Computed values

According to WC, C49-titanium disilicide has a calculated bandgap energy of 0.00 eV. In experiments on it, the band gap is 0 eV (C49, metallic, no gap).
At the N12 level, Ti2ZrCo3 (P4/mmm) (on the lattice of Hf2ZrCo3) shows a calculated bandgap energy of 0.00 eV.
According to DFT (PBEsol), Mn8Sn (I4/mmm) has an electronic density of states near the Fermi level (within about 0.2 eV) of 1.144 states/eV per atom, an arithmetic mean of the Voigt and Reuss shear moduli of 113.4 GPa, a VRH Young's modulus of 295.3 GPa, a c11 of 391.3 GPa, a c12 of 153.3 GPa and a c13 of 201.1 GPa.
According to DFT (PBEsol), Cr2Ru (P-3m1) (remark: doubtful) has a c13 of 157.5 GPa, a c33 of 437.9 GPa, a c44 of 98.50 GPa, a largest atomic spin magnetic moment of 1.090 μB, a ν_VRH of 0.331 and a polycrystalline longitudinal elastic wave velocity v_l of 6.218 km/s.
According to DFT (PBEsol), Cu2ZnPbS2Se2 (Fmm2) has a calculated bandgap energy of 0.00 eV.
According to DFT (PBEsol), Ca3PbSe4 (P4/mmm) has a Debye temperature (elastic) of 278.3 K.
At the r2SCAN meta-GGA level, TaMo7 (P4/mmm) (-1.6% uniaxial strain along [110]) shows a cell length a of 4.454 angstrom, a length of lattice vector c of 6.379 angstrom, a mass density of 11.19 g cm⁻³, a mean NN distance of 2.733 angstrom, a distance from molybdenum to the closest atom in its first coordination shell of 2.727 angstrom and a maximum first-shell bond length around molybdenum of 2.751 angstrom.
According to DD-r2SCANH, C10H2CuF12O4 (P-1) (at 4 GPa) has a total magnetic moment per atom of 0.03 μ_B/atom.
According to HSE06 hybrid DFT, ordered Sn0.75Si0.25 (I-42d) (remark: doubtful: the k-mesh, or the interpolation on it, may be too coarse) has an electronic density of states near the Fermi level (within about 0.2 eV) of 0.395 states/eV per atom.
According to r2SCAN+D3(BJ), HfZrS2Se2 (P2/m) has a cell length a of 6.054 angstrom, a b lattice parameter of 3.697 angstrom, a length of lattice vector c of 6.411 angstrom, a mass density of 5.692 g cm⁻³, a mean NN distance of 2.587 angstrom and a β angle of the conventional unit cell of 91.03 degrees.
According to DFT (PBEsol), Cd3Be2Te5 (R3m) has a volume of 29.2 A^3/atom.
At the DFT (PBEsol) level, AuCu2GaTe4 (Fmm2) shows a volume of 26.6 A^3/atom.
According to MACE-MPA-0 (machine-learned potential), AgInS2O8 (C2/m) has a formation enthalpy of -1.45 eV/atom.
At the DFT-LDA level, La2PdCuO6 (R-3) (+3% biaxial strain in the (0001) plane) shows an electronic density of states near the Fermi level (within about 0.2 eV) of 0.574 states/eV per atom.
According to HSE12, BaBiN3 (Pm-3m) has a volume of 16.3 A^3/atom.
According to r2SCAN meta-GGA, YPt4Ag (F-43m) (on the lattice of CaPt4Ag) has an electronic density of states near the Fermi level (within about 0.2 eV) of 0.677 states/eV per atom.